According to r²SCAN, LaMg2ZnP3 in P63/mmc (at 300 K) has a median phonon MFP for thermal transport of 44 nm, a thermal-conductivity-weighted median phonon group velocity of 2.9 km s⁻¹ and a median τ of heat-carrying phonons of 15 ps.